Computed values

1. SnGe7S2Se6 in Pm, +1.6% biaxial strain in the (001) plane: rev-vdW-DF2 calculated band gap 0.86 eV